{"compound": "calcium lead neptunium oxide Ca₂PbNpO₆", "space_group": "R3, No. 146", "system": "Mössbauer hyperfine parameters of 237Np", "method": "r²SCAN", "Np Mössbauer isomer shift with respect to NpAl₂ [mm/s]": -60}
{"compound": "Sc₂Pd₂Sn intermetallic", "space_group": "P4/mbm, No. 127", "method": "r²SCAN", "remark": "metallic, and in good metals electrons carry most of the heat", "ratio of bulk to shear moduli (K/G)": 3.11, "longitudinal sound velocity [km s⁻¹]": 4.66, "transverse wave speed cT [km s⁻¹]": 2.21, "mean sound speed [km s⁻¹]": 2.49, "Debye temp. [K]": 278, "amorphous limit of the lattice thermal conductivity [W/(m K)]": 0.71}
{"compound": "LaPd₃Ga₂ intermetallic", "space_group": "P6/mmm, No. 191", "method": "r²SCAN", "C11 [GPa]": 188, "C12 [GPa]": 79.5, "C13 [GPa]": 95.3, "C33 [GPa]": 225, "C44 [GPa]": 47.7}
{"compound": "gallium bismuth arsenide Ga₂BiAs", "space_group": "R3m, No. 160", "method": "r²SCAN+rVV10", "V/N [Å³/atom]": 26.9}
{"compound": "KMnAsCl₆", "space_group": "P312, No. 149", "method": "r²SCAN+U+rVV10", "largest sphere-integrated spin magnetic moment [μ_B]": 4.49}
{"compound": "IrBr₂Cl₆", "space_group": "C2/c, No. 15", "method": "r²SCAN+rVV10", "magnetization M [Bohr magnetons per atom]": 0.00}
{"compound": "C10H10F6N2O4", "space_group": "P21/c", "method": "r²SCAN+rVV10", "conduction-band effective mass [m_0]": 6.40}
{"compound": "strontium magnesium technetium oxide Sr₂MgTcO₆", "space_group": "Fm3̄m, No. 225", "method": "r²SCAN", "Tc–O nearest-neighbor distance [Å]": 1.90, "Mg–O nearest-neighbor distance [Å]": 2.03, "Sr–O nearest-neighbor distance [Å]": 2.78}
{"compound": "ordered RaZr₀.₅Ti₀.₅O₃", "space_group": "Fm3̄m, No. 225", "method": "r²SCAN", "VB1–VB2 splitting [eV]": 0.00}
{"compound": "rubidium zinc scandium chloride RbZnScCl₆", "space_group": "P3̄1c, No. 163", "method": "r²SCAN+rVV10 shifted to the HSE06 gap", "lowest photon energy with direct absorption coefficient α_dir ≥ 1 μm⁻¹ [eV]": 5.35, "theoretical absorption onset relative to the band gap [eV]": 0.01, "lowest photon energy with direct absorption coefficient α_dir ≥ 10 μm⁻¹ [eV]": 5.72, "direct-transition absorption coefficient α(589 nm) [per μm]": 0.00, "photovoltaic efficiency limit of a 0.5 μm film from direct optical transitions [%]": 0.0}
{"compound": "MgZrCo₂ intermetallic", "space_group": "P4/mmm, No. 123", "method": "r²SCAN", "avg. Bader vol. (Mg) [Å³]": 5.8, "avg. Bader vol. (Zr) [Å³]": 14.0, "avg. Bader vol. (Co) [Å³]": 21.1}
{"compound": "PtC₄O₂N₂H₁₀Cl₂", "space_group": "P1̄, No. 2", "method": "r²SCAN+rVV10", "C11 [GPa]": 17.4, "C12 [GPa]": 12.5, "C13 [GPa]": 8.5, "C22 [GPa]": 24.3, "C23 [GPa]": 13.6, "C33 [GPa]": 32.6}
{"compound": "Sc6WBi2", "space_group": "P-62m", "method": "r²SCAN", "Vzz(W) [×10²¹ V/m²]": 27.8, "ηQ(W)": 0.00, "Vzz(Bi) [×10²¹ V/m²]": 2.31, "ηQ(Bi)": 0.00, "Bi quadrupolar coupling constant CQ (absolute value) [MHz]": 23.6, "highest nuclear quadrupole resonance frequency of bismuth [MHz]": 3.93}
{"compound": "La₆As₂PTe₃", "space_group": "C2/m, No. 12", "method": "r²SCAN+rVV10", "C44 [GPa]": 68.9, "C55 [GPa]": 31.5, "C66 [GPa]": 26.0, "C15 [GPa]": 20.3, "C25 [GPa]": -11.6, "C35 [GPa]": -9.2}
{"compound": "iridium silver boride Ir₄AgB₃", "space_group": "Pmmm, No. 47", "method": "r²SCAN", "volume-specific absorption cross-section σ_abs/V of a small sphere in H₂O (400–700 nm) [μm²/μm³]": 13, "volume-specific absorption cross-section σ_abs/V of a small sphere in H₂O (700–1350 nm) [μm²/μm³]": 7.1}
{"compound": "titanium phosphide Ti₅P₂", "space_group": "C2/c, No. 15", "method": "r²SCAN", "V/N [Å³/atom]": 15.3}